First-principles data

Formula  Symmetry  Theory  Result
Ba2PdBi3  Pmm2  r2SCAN+rVV10  bulk modulus B 39 GPa
rhombohedral CaNiGaSi  R3m  r²SCAN  ρ × λ (worst axis) 15.7 ×10⁻¹⁶ Ω m²
monoclinic La2RhIr  P2_1/m  r²SCAN  Re ε_r at 633 nm wavelength 2.0; imaginary part of the dielectric function at 633 nm 27
triclinic Ag2PbBiF8  P-1  HSE06  largest unsigned sphere-projected magnetic moment among silver sites 0.34 μ_B
K3Mn(AsO4)2  C2/m  r2SCAN+U  magnetic moment per atom 0.00 μB per atom
RbLiPuS3  Cmcm  r2SCAN+rVV10  modulus of the Pu atomic spin moment with SO coupling 3.82 μ_B; total spin magnetic moment with spin-orbit coupling 3.85 μB per formula unit
tetragonal EuPd2Sn2  P4/nmm  r²SCAN  Bader volume averaged over Eu sites 21.2 Å³; Bader volume averaged over Pd sites 23.1 Å³; Bader volume averaged over Sn sites 23.0 Å³
monoclinic Mg3Pd7Si4  C2/m  r²SCAN  unscreened plasma frequency 4.04 eV; root-mean-square Fermi velocity 5.55 ×10⁵ m/s; λ × ρ_0 18.2 ×10⁻¹⁶ Ω m²; smallest intraband plasma frequency 3.92 eV; maximum plasma frequency 4.23 eV; figure of merit ρλ along the optimal transport axis 17.1 ×10⁻¹⁶ Ω m²
orthorhombic yttrium phosphate  Cmcm  r²SCAN  ⟨q_Bader⟩(Y) 2.36 e; ⟨q_Bader⟩(P) 3.88 e; ⟨q_Bader⟩(O) -1.56 e
monoclinic CsBaFe2Cl8  C2/m  r2SCAN+U+rVV10  μ_Fe 3.72 μ_B
monoclinic Rb3LaU2Se6  C2/m  r2SCAN+rVV10  magnetic moment per atom 0.50 μB per atom
triclinic C13H15ClN2O4  P-1  r2SCAN+rVV10  shortest H–N distance 1.03 Å; shortest C–H distance 1.08 Å; shortest C–O distance 1.22 Å; closest N–N contact distance 1.29 Å; shortest C–N distance 1.32 Å; shortest C–Cl distance 1.79 Å
trigonal K3H2I  P-3m1  r2SCAN shifted to the HSE06 gap + spin-orbit coupling  refractive index n (λ → ∞) 1.67; high-frequency relative permittivity 2.79; refractive index n (λ = 589 nm) 1.72; long-wavelength birefringence 0.024; refractive-index anisotropy at 589 nm 0.027; Abbe number 21
tetragonal ZrFeSi  P4/nmm  r²SCAN  E_f -0.70 eV atom⁻¹
hexagonal LiSr2CuAs2  P-6m2  r²SCAN  electric field gradient V_zz at Li 0.37 ×10²¹ V/m²; asymmetry parameter of the electric field gradient at Li 0.00; magnitude of the Li quadrupole coupling constant 0.357 MHz; highest NQR transition frequency for Li 0.179 MHz; electric field gradient V_zz at Sr -1.78 ×10²¹ V/m²; asymmetry parameter of the electric field gradient at Sr 0.00
orthorhombic Tl2SeS2  Cmc2_1  r2SCAN+rVV10  electron density-of-states effective mass 0.62 m0; electron effective density of states (Nc) at 300 K 1.2e+19 per cm³; energy of the next conduction band above the lowest one 0.40 eV; effective hole mass 1.0 m0; m_dh* 1.9 m0; hole effective density of states (Nv) at 300 K 6.5e+19 per cm³
monoclinic Sr3Ge3Si  C2/m  r²SCAN  ρ × λ (worst axis) 116 ×10⁻¹⁶ Ω m²
Ba2HgO3  R-3m  r²SCAN  energy offset between the first and second valence bands 0.00 eV
AcPuN2I  P21/m  r2SCAN+rVV10  largest local spin moment inside an integration sphere 3.54 μ_B
monoclinic RuSbO4  P2_1/c  HSE06  computed direct band gap 2.12 eV
Sc2Mg3Pt4  C2/m  r²SCAN  Sc 3d orbital occupancy per atom 1.9; Sc 3d-band center vs. E_F (occupied states) -2.88 eV; Pt 5d orbital occupancy per atom 9.2; Pt 5d-band center vs. E_F (occupied states) -3.61 eV
LaRuSbO  P4/nmm  r²SCAN  shear elastic modulus 42.2 GPa; elastic modulus 109 GPa; Poisson's ratio 0.29; density 7.76 g/cm^3; inverse volume compressibility 83.4 GPa; universal anisotropy index (5G_V/G_R + K_V/K_R − 6) 0.84
hexagonal CaCo3Rh3As4  P-6m2  r²SCAN  V/N 14.8 Å³/atom
orthorhombic IrPdZnIn  Pmmm  r²SCAN  ⟨q_Bader⟩(Ir) -0.86 e; ⟨q_Bader⟩(Pd) -0.47 e; ⟨q_Bader⟩(Zn) 0.52 e; ⟨q_Bader⟩(In) 0.81 e
triclinic Ba3(BO3)Br3  P-1  r2SCAN+rVV10  pressure derivative of the band gap 74.3 meV/GPa; computed V(dE_g/dV) -2.71 eV; computed slope of the minimum direct gap vs. ln(V/V_0) -2.66 eV; inverse volume compressibility 36.4 GPa
tetragonal Zr6AuIn  P4/mmm  r²SCAN  shortest Zr–Au distance 3.10 Å; closest Zr–Zr contact distance 3.10 Å; shortest Zr–In distance 3.12 Å
tetragonal LaZrSb  P4/nmm  r2SCAN+rVV10  bare intraband plasma frequency ħω_p 3.12 eV; minimum Drude plasma frequency over polarization directions 1.75 eV; energy of the lowest plasmon mode 14.47 eV; solar absorptance α_s (opaque) 53 %; visible transmittance T_vis at a film thickness of 10 nm 35 %; hyperbolic bandwidth 0.00 eV
monoclinic AgZn11Ga17  Cm  r²SCAN  Ag 4d projected DOS at the Fermi level (states/eV per Ag atom) 0.062; Zn 3d projected DOS at the Fermi level (states/eV per Zn atom) 0.012; Ga 4s projected DOS at the Fermi level (states/eV per Ga atom) 0.10; Ga 4p projected DOS at the Fermi level (states/eV per Ga atom) 0.30
orthorhombic LaMg5Pd2  Immm  r²SCAN  Re ε_r at 633 nm wavelength -14; imaginary part of the dielectric function at 633 nm 11
trigonal BaMgPt2Ga2  P-3m1  r²SCAN  Re ε_r at 633 nm wavelength -2.5; imaginary part of the dielectric function at 633 nm 11
tetragonal SrAgIn6  P4/mmm  r²SCAN  intensity reflection coefficient at 450 nm 69 %; intensity reflection coefficient at 550 nm 64 %; intensity reflection coefficient at 633 nm 65 %; intensity reflection coefficient at 650 nm 65 %
orthorhombic Au4InBi  Cmcm  r²SCAN  E_f -0.04 eV atom⁻¹